Simulation summary

## Zn₂SbBr (P3m1, trigonal)
PBE+D3(BJ) results
electronic DOS in a window of about ±0.2 eV centered on the Fermi energy: 0.157 states/eV per atom

## Ni₃In₂Sb₂ (Cm, monoclinic), -1.5% equibiaxial strain in (010)
PBE results
electronic DOS in a window of about ±0.2 eV centered on the Fermi energy: 0.469 states/eV per atom
strain energy: 3.782 meV per atom
mean in-plane normal stress in the tension-positive convention: -2.250 GPa

## OsNi2Si (Fm-3m)
AM05 results
electronic DOS in a window of about ±0.2 eV centered on the Fermi energy: 1.066 states/eV per atom
mean carrier speed at the Fermi energy: 2.031 10⁵ m/s

## Ti₃IrSi₄ (Pm, monoclinic), +0.5% equibiaxial strain in (001)
PBEsol results
electronic DOS in a window of about ±0.2 eV centered on the Fermi energy: 0.555 states/eV per atom
strain energy: 0.473 meV per atom
mean in-plane normal stress in the tension-positive convention: 1.230 GPa

## zinc-blende NbN (F4̄3m, cubic)
RPBE results
electronic DOS in a window of about ±0.2 eV centered on the Fermi energy: 0.731 states/eV per atom
mean carrier speed at the Fermi energy: 3.559 10⁵ m/s
total energy per atom referenced to the wurtzite (B4) structure: 37.93 meV per atom

## Cr (Im3̄m, cubic)
LDA results
electronic DOS in a window of about ±0.2 eV centered on the Fermi energy: 0.696 states/eV per atom
mean carrier speed at the Fermi energy: 5.551 10⁵ m/s
VRH shear modulus G: 134.4 GPa
aggregate Young's modulus Y (VRH): 351.7 GPa
stiffness matrix element C11: 590.1 GPa
stiffness matrix element C12: 163.9 GPa
experimental value: shear modulus 115.3 GPa (bcc), Young's modulus 279 GPa (300 K, bulk), C11 346 GPa (single crystal), C12 66 GPa (single crystal)

## FeBN2 (P-3m1), at 4 GPa
rev-vdW-DF2 results
electronic DOS in a window of about ±0.2 eV centered on the Fermi energy: 0.461 states/eV per atom

## KFe₂P₂ (I4/mmm, tetragonal)
SCAN results
remark: doubtful
electronic DOS in a window of about ±0.2 eV centered on the Fermi energy: 0.669 states/eV per atom

## Co₄AgCu₃ (I4/mmm, tetragonal), ε_[001] = +0.8%, uniaxial
PBE results
electronic DOS in a window of about ±0.2 eV centered on the Fermi energy: 0.987 states/eV per atom
spin polarisation near the Fermi level: -70.89 %
largest local spin magnetic moment μ_spin: 1.805 μ_B
strain energy: 0.095 meV per atom

## Ni₃Al₄ (C2/m, monoclinic), ε_[100] = -2.4%, uniaxial
PBE results
electronic DOS in a window of about ±0.2 eV centered on the Fermi energy: 0.483 states/eV per atom

## V₄CN₃ (Pm3̄m, cubic), same cell size and shape as Ti₄CN₃
PBE results
electronic DOS in a window of about ±0.2 eV centered on the Fermi energy: 0.919 states/eV per atom
VRH shear modulus G: 126.7 GPa
aggregate Young's modulus Y (VRH): 309.5 GPa
stiffness matrix element C11: 340.5 GPa
stiffness matrix element C44: 134.0 GPa
longitudinal sound speed in the polycrystalline material: 8.021 km/s

## BiRuO₃ (R3m, rhombohedral)
TPSS results
electronic DOS in a window of about ±0.2 eV centered on the Fermi energy: 0.598 states/eV per atom

## alpha-Al
PBEsol results
electronic DOS in a window of about ±0.2 eV centered on the Fermi energy: 0.384 states/eV per atom
mean carrier speed at the Fermi energy: 14.91 10⁵ m/s
VRH shear modulus G: 35.39 GPa
aggregate Young's modulus Y (VRH): 92.94 GPa
stiffness matrix element C11: 122.6 GPa
stiffness matrix element C12: 63.04 GPa
experimental value: shear modulus 25 GPa (fcc, 298 K), Young's modulus 70 GPa (bulk), C11 108 GPa (fcc), C12 61 GPa (fcc, single crystal, 298 K)

## ThBi₂ (P4/nmm, tetragonal), 4 GPa
BLYP results
electronic DOS in a window of about ±0.2 eV centered on the Fermi energy: 0.404 states/eV per atom

## NbMoCSi (P3m1, trigonal), same cell size and shape as WMoCSi
LDA results
electronic DOS in a window of about ±0.2 eV centered on the Fermi energy: 0.701 states/eV per atom
mean carrier speed at the Fermi energy: 2.757 10⁵ m/s

## Mn2SbPSe6 (R3), +2.4% biaxial strain in the (0001) plane, other dimensions held
rVV10 results
electronic DOS in a window of about ±0.2 eV centered on the Fermi energy: 0.360 states/eV per atom
spin polarisation near the Fermi level: 97.44 %
largest local spin magnetic moment μ_spin: 3.829 μ_B
strain energy: 9.049 meV per atom
mean in-plane normal stress in the tension-positive convention: 2.359 GPa

## NbWS₃Se (P3m1, trigonal), ε_[112̄0] = -1%, uniaxial
GFN1-xTB (tight binding) results
electronic DOS in a window of about ±0.2 eV centered on the Fermi energy: 0.763 states/eV per atom
strain energy: 0.724 meV per atom
stress along the uniaxial loading direction (positive for tension): -1.476 GPa

## TiInN₂ (C2/m, monoclinic), ε_[010] = +1%, uniaxial
LAK results
electronic DOS in a window of about ±0.2 eV centered on the Fermi energy: 0.398 states/eV per atom

## CsCl-type MgEr
PBEsol+U results
electronic DOS in a window of about ±0.2 eV centered on the Fermi energy: 1.301 states/eV per atom
mean carrier speed at the Fermi energy: 2.770 10⁵ m/s
spin polarisation near the Fermi level: -14.58 %
largest local spin magnetic moment μ_spin: 3.006 μ_B

## Al₂B₂N₃P (Cm, monoclinic)
PBEsol results
electronic DOS in a window of about ±0.2 eV centered on the Fermi energy: 0.132 states/eV per atom

## InBi (P4/nmm, tetragonal)
PBE+D3(BJ) results
electronic DOS in a window of about ±0.2 eV centered on the Fermi energy: 0.297 states/eV per atom
mean carrier speed at the Fermi energy: 6.581 10⁵ m/s

## Sn₂STe (Pm, monoclinic), same cell size and shape as Ge₂STe
PBEsol results
electronic DOS in a window of about ±0.2 eV centered on the Fermi energy: 0.187 states/eV per atom

## AuGaS₂ (P3̄m1, trigonal)
PBEsol results
electronic DOS in a window of about ±0.2 eV centered on the Fermi energy: 0.332 states/eV per atom
mean carrier speed at the Fermi energy: 4.387 10⁵ m/s

## Zr₄TiN₅ (R3̄m, rhombohedral)
SCAN results
electronic DOS in a window of about ±0.2 eV centered on the Fermi energy: 0.345 states/eV per atom

## Nb₄P₂O (P6̄m2, hexagonal), same cell size and shape as V₄P₂O
LDA results
electronic DOS in a window of about ±0.2 eV centered on the Fermi energy: 0.633 states/eV per atom

## HfWO₄ (P4/mmm, tetragonal)
PBE results
electronic DOS in a window of about ±0.2 eV centered on the Fermi energy: 0.755 states/eV per atom

## Ni₄AgCuBi₂ (Pm, monoclinic)
PBE results
electronic DOS in a window of about ±0.2 eV centered on the Fermi energy: 0.878 states/eV per atom

## Sr₂ZrNbO₆ (P4/mmm, tetragonal)
PBE results
electronic DOS in a window of about ±0.2 eV centered on the Fermi energy: 0.217 states/eV per atom

## CsCl-type InLa (Pm3̄m, cubic)
r2SCAN+SOC results
electronic DOS in a window of about ±0.2 eV centered on the Fermi energy: 0.468 states/eV per atom
mean carrier speed at the Fermi energy: 4.123 10⁵ m/s

## KLaTiNbO₆ (F4̄3m, cubic), 2.5 GPa
PBEsol results
electronic DOS in a window of about ±0.2 eV centered on the Fermi energy: 0.206 states/eV per atom

## Y₂Mg₃Cd₅ (Amm2, orthorhombic)
LDA results
electronic DOS in a window of about ±0.2 eV centered on the Fermi energy: 0.554 states/eV per atom

## HfNbSe₄ (P4̄m2, tetragonal)
PBEsol results
electronic DOS in a window of about ±0.2 eV centered on the Fermi energy: 0.832 states/eV per atom